Calculated properties

* ordered Cd0.5Zn0.5O (space group P-4m2), uniaxial [100] strain of -0.75%: PET-MAD-S 1.6 (machine-learned potential) mean atomic volume 14 A^3/atom